* W2Co in I4/mcm, (101) facet, 7.4 Å film: AM05 (remark: doubtful: the cells may differ in a second way, such as a distortion that only some of them made, so their differences needn't come from the stated change) workfunction 4.30 eV
* RuFeP4 in P2/m, (110) facet, 4.9 Å film: N12 (remark: doubtful) workfunction 4.38 eV
* Co2AgSn4 in R-3m, (10-11) facet, 3.6 Å film: hybrid DFT (HSE06) workfunction 4.17 eV
* LaPdZnGe2 in I-4m2, (100) facet, 6.3 Å film: hybrid DFT (HSE06) (remark: doubtful: the cell's symmetry or starting geometry may have kept it from a lower structure) workfunction 4.04 eV
* Ni2SeTe2 in P-1, (100) facet, 10.9 Å film: DFT-PBEsol workfunction 4.91 eV
* ScCoH3 in Cmcm, (100) facet, 5.2 Å film: DFT-PBEsol workfunction 3.49 eV
* BaAg in Pnma, (010) surface, 4.9 Å film: DFT-PBEsol workfunction 2.59 eV
* CoPdSb2 in P-3m1, (10-10) facet, 6.8 Å film: DFT-PBEsol workfunction 4.60 eV